Simulation summary

Task: estimate the DFT-r2SCAN result for rhombohedral Ga<sub>3</sub>VO<sub>7</sub> (space group R3m).
Answer: K<sub>0</sub> 153 GPa

Q: What does DFT-r2SCAN give for cubic Mn<sub>2</sub>VAl (space group Fm-3m)?
A: The K<sub>0</sub> is 106 GPa.

Task: estimate the DFT-r2SCAN result for monoclinic CuBeGaSe<sub>3</sub> (space group Cc).
Answer: K<sub>0</sub> 72 GPa

Task: estimate the DFT-r2SCAN result for monoclinic MgZr<sub>4</sub>O<sub>9</sub> (space group C2/m).
Answer: K<sub>0</sub> 171 GPa

Task: estimate the DFT-r2SCAN result for trigonal Ba<sub>3</sub>PbTa<sub>2</sub>O<sub>9</sub> (space group P-3m1).
Answer: K<sub>0</sub> 105 GPa

Task: estimate the DFT-r2SCAN result for monoclinic Hf<sub>4</sub>NiGe<sub>4</sub> (space group C2/m).
Answer: K<sub>0</sub> 150 GPa

Q: What does r2SCAN+D4 give for trigonal Sc<sub>2</sub>C (space group P-3m1)?
A: The K<sub>0</sub> is 84 GPa.

Q: What does r2SCAN+rVV10 give for rhombohedral Pd<sub>3</sub>S<sub>4</sub> (space group R-3m)?
A: The K<sub>0</sub> is 66 GPa.